Crystal & Symmetry & Case & Theory & Remark & Result \\
\hline
α-quartz silica & P3_221 & C on the O site, charge +2, C1 symmetry, local vibrational mode: the only one found about its light atoms, mainly a stretch of O-C & PBEsol at r²SCAN's lattice & its lab check passed, but had no case like this; further local modes may be missing & harmonic frequency 1478 cm⁻¹ \\
H-saturated Si(100)-2×1 (two H per dimer, one on each Si) & - & band of the symmetric C-H stretch of CH3 bonded to Al (2 modes per cell) at the reacting site after the step Si-H* + AlMe3 → Si-AlMe2* + CH4, cell covering 1.2 square nanometres & r²SCAN+rVV10 & the product may have lower forms & intensity-weighted harmonic frequency ΣI_iω_i/ΣI_i 2992 cm⁻¹; anharmonic frequency (Morse estimate) 2863 cm⁻¹; harmonic frequency with H replaced by D 2150 cm⁻¹ \\